- BaSrAl4O4Se4 (C222): r2SCAN meta-GGA formation energy per atom -2.2 eV atom⁻¹
- neptunium hydride (NpH3) (P-3m1, trigonal), (0001) plane strained biaxially by +1.2%: GAM total magnetic moment per atom 0.0 μB/atom
- Sc5GeSeS4 (C2/m, monoclinic), (010) plane strained biaxially by +1.2%: HSE06 hybrid DFT calculated energy gap 0.0 eV
- SnO2 (I-42d): GGA-PBEsol calculated min. direct gap 2.315 eV [observed: SnO2 (P42/mnm): band gap = 3.7 eV (n-type)]